| Crystal | Symmetry | Case | Functional | Result | expt. |
|---|---|---|---|---|---|
| rhombohedral AlB2GaN4 | No. 160 | external pressure of 3 GPa | DFT-r2SCAN | lattice constant a 2.855 Å; lattice constant c 28.22 Å; density 4.360 g/cm³; mean distance to the nearest neighbour 1.658 Å; shortest distance from N to its first shell of neighbours 1.509 Å; longest distance from N to its first shell of neighbours 1.926 Å | - |
| orthorhombic ordered Ge0.3Si0.7 | No. 44 | - | DFT-HSE06 | lattice constant a 3.893 Å; lattice constant b 3.895 Å; lattice constant c 27.54 Å; density 3.297 g/cm³; mean distance to the nearest neighbour 2.377 Å; shortest distance from Ge to its first shell of neighbours 2.392 Å | - |
| tetragonal As4GaNSb4 | No. 82 | - | DFT-r2SCAN | lattice constant a 8.240 Å; lattice constant c 7.286 Å; density 5.845 g/cm³; mean distance to the nearest neighbour 2.349 Å | - |
| monoclinic Rh2Ta | No. 11 | - | DFT-r2SCAN | lattice constant a 3.803 Å; lattice constant b 3.928 Å; lattice constant c 6.310 Å; density 14.29 g/cm³; mean distance to the nearest neighbour 2.671 Å; mean distance from Rh to its 12 nearest neighbours 2.762 Å | - |
| tetragonal SnTaTi2 | No. 123 | - | DFT-r2SCAN | lattice constant a 3.421 Å; lattice constant c 6.183 Å; density 9.075 g/cm³; mean distance to the nearest neighbour 2.848 Å | - |
| monoclinic Ge2InO7Y | No. 5 | +2% biaxial strain parallel to (001) | DFT-r2SCAN | lattice constant a 7.016 Å; lattice constant b 9.109 Å; lattice constant c 4.801 Å; density 5.102 g/cm³; mean distance to the nearest neighbour 1.835 Å; shortest distance from O to its first shell of neighbours 1.744 Å | - |
| CsBrF2 | Pnnm | at 4 GPa | DFT-r2SCAN | lattice constant a 4.592 Å; lattice constant b 7.182 Å; lattice constant c 5.291 Å; density 4.773 g/cm³; mean distance to the nearest neighbour 2.189 Å; shortest distance from F to its first shell of neighbours 1.965 Å | - |
| monoclinic F2OSe | No. 11 | external pressure of 1 GPa | HSE06+D3 | lattice constant a 4.053 Å; lattice constant b 7.280 Å; lattice constant c 4.482 Å; density 3.539 g/cm³; mean distance to the nearest neighbour 1.668 Å; shortest distance from F to its first shell of neighbours 1.756 Å | - |
| monoclinic Cs2Se4SrZn2 | No. 12 | - | DFT-r2SCAN | lattice constant a 16.50 Å; lattice constant b 4.278 Å; lattice constant c 8.524 Å; density 4.694 g/cm³; mean distance to the nearest neighbour 2.774 Å; β of the conventional cell 109.8 ° | - |
| HgO | P3221 | - | HSE06+D3 | lattice constant a 3.673 Å; lattice constant c 8.850 Å; density 10.44 g/cm³ | a = 3.577, c = 8.681 Å (trigonal), density 11.14 g/cm³ (trigonal) |
| Ca2MnO3 | P-3m1 | - | DFT-r2SCAN | lattice constant a 3.316 Å; lattice constant c 8.009 Å; density 3.987 g/cm³; mean distance to the nearest neighbour 2.318 Å | - |
| Cs2AuAs | Cmcm | at 8 GPa | DFT-r2SCAN | lattice constant a 10.32 Å; lattice constant b 7.506 Å; lattice constant c 5.968 Å; density 7.723 g/cm³; mean distance to the nearest neighbour 2.946 Å; shortest distance from As to its first shell of neighbours 2.471 Å | - |
| ZrTiPt2Si2 | P-4m2 | -1.5% biaxial strain in the (001) plane | DFT-r2SCAN | lattice constant a 4.172 Å; lattice constant c 6.099 Å; density 9.156 g/cm³; mean distance to the nearest neighbour 2.570 Å; shortest distance from Pt to its first shell of neighbours 2.539 Å; longest distance from Pt to its first shell of neighbours 2.630 Å | - |
| Pb3SeTe2 | P-3m1 | - | DFT-HSE06 | lattice constant a 7.838 Å; lattice constant b 4.525 Å; lattice constant c 11.09 Å; density 8.073 g/cm³; mean distance to the nearest neighbour 3.178 Å; mean distance from Se to its 6 nearest neighbours 3.114 Å | - |
| tetragonal MgNa2PbSe4 | No. 82 | external pressure of 1 GPa | DFT-HSE06 | lattice constant a 6.877 Å; lattice constant c 9.838 Å; density 4.236 g/cm³; mean distance to the nearest neighbour 2.639 Å; mean distance from the Pb site to its 4 nearest neighbours 2.609 Å | - |
| orthorhombic CGe3Si2Sn2 | No. 38 | uniaxially strained by -1.5% along [001] | DFT-r2SCAN | lattice constant a 3.874 Å; lattice constant b 7.965 Å; lattice constant c 11.10 Å; density 5.078 g/cm³; mean distance to the nearest neighbour 2.280 Å; shortest distance from Ge to its first shell of neighbours 2.340 Å | - |